| compound | space group | case | functional | remark | migration barrier for diffusion in three dimensions (without zero-point energy) [eV] | migration barrier for diffusion in three dimensions (with zero-point energy from r2SCAN) [eV] |
|---|---|---|---|---|---|---|
| Al3 Ni2 | P-3m1 | interstitial S (S(i)) diffusion, resting state: S_Ni + kicked-out Ni | PBEsol on rescaled r2SCAN geometries | not checked against measurements; the lowest interstitial has a host atom off its site, which may take a high barrier to reach; in the undisturbed crystal it would dissolve less, bind to vacancies more strongly and perhaps move faster; reaching this path from the most stable site may cost more | 2.72 | 2.72 |